At the r2SCAN+rVV10 level, a surface N atom (bonded to 4 Al; 0.1 Å below the adsorbate-free surface's top heavy atom) beside reacted F2 (split into 2 × F (on Al)) on pristine AlN (10-10) facet (adsorbed at a surface density of 1.08 × 10¹⁴ per cm²) (remark: other products may be lower) shows a smallest bonded N–Al distance of 1.87 Å and a maximum bond distance r_max(N–Al) of 1.89 Å.